DFT results

When CdHf₂Mo (space group P4/mmm, No. 123) is calculated with OFR2, the mean density of states in a window of roughly ±0.2 eV centred on EF is 0.737 states/eV per atom and the average electron speed at the Fermi level is 3.815 10⁵ m/s.
When NbCoSn (space group P-62m) is calculated with OFR2, the mean density of states in a window of roughly ±0.2 eV centred on EF is 0.838 states/eV per atom.
When IrTa (space group Pnma, No. 62) (lattice parameters set to TaCo values) is calculated with PBEsol, the mean density of states in a window of roughly ±0.2 eV centred on EF is 0.476 states/eV per atom.
We ran rev-vdW-DF2 on SnNbMoS6 (space group P3m1) and found that its mean density of states in a window of roughly ±0.2 eV centred on EF is 0.380 states/eV per atom.
When Al₅TiW₂ (space group P4/mmm, No. 123) (-0.5% [110] uniaxial strain) is calculated with LAK, the mean density of states in a window of roughly ±0.2 eV centred on EF is 0.488 states/eV per atom.
When Ta3V2CN4 (space group P3m1) is calculated with r2SCAN, the mean density of states in a window of roughly ±0.2 eV centred on EF is 0.336 states/eV per atom.
When cubic perovskite NbO₃Sr is calculated with MS0, the mean density of states in a window of roughly ±0.2 eV centred on EF is 0.239 states/eV per atom.
When Ir2Cu5 (space group R-3m) is calculated with LDA, the mean density of states in a window of roughly ±0.2 eV centred on EF is 0.540 states/eV per atom.